an O vacancy with added 2 F near the interface of monoclinic HfO2(001) on amorphous SiO2 (0.6 Å into the amorphous SiO2 from interface 1) was studied in TASK (remark: one site in one model; involves a charge at which the stack's own anions bond to each other; the same calculation in HSE06 missed its lab check), where its ε(+2/0) − E_VBM (monoclinic HfO2) equals 0.34 eV.